First-principles data

YAu [Cmcm], on the lattice of YPd | DFT-PBEsol | density of electronic states g(E) within roughly 0.2 eV on either side of the Fermi level: 0.649 states/eV per atom | mean magnitude of the group velocity on the Fermi surface: 4.068 10⁵ m/s